DFT results

Formula	Space group	System	Method	E_vac − E_VBM [eV]
chalcopyrite AlAs₂Ga(110) slab	-	-	DFT (r2SCAN)	5.40
YAuO2	R-3m	(01-12) surface	DFT (r2SCAN)	5.31
Ag₂Se₂SnTe(100) slab	Cmc2₁, orthorhombic	-	r²SCAN+rVV10	5.41
PbSe₄(001) slab	P2₁2₁2₁, orthorhombic	-	r²SCAN+rVV10	5.22
GeSi₃Sn₄(100) slab	P4̄3m, cubic	-	DFT (r2SCAN)	4.91
AgO₃V(010) slab	Fmmm, orthorhombic	-	DFT (r2SCAN)	6.18
CaAlTiN3	Cc	(010) surface	DFT (PBEsol)	4.19
WO3	P6	(10-10) surface	DFT (r2SCAN)	8.13
MoO₄Ta(100) slab	Cmmm, orthorhombic	-	r²SCAN+U	5.58
NbSe₃Tl(001) slab	Pnma, orthorhombic	-	r²SCAN+rVV10	5.31
BeP₂Si(010) slab	Pca2₁, orthorhombic	-	DFT (r2SCAN)	5.85
I₂PSbZn₄(001) slab	I4̄2m, tetragonal	-	r²SCAN+rVV10	5.48
CN₂Na₂(010) slab	C2/m, monoclinic	-	DFT (r2SCAN)	4.58
Gd₂H₃O₃Y(010) slab	Imm2, orthorhombic	-	DFT (r2SCAN)	5.10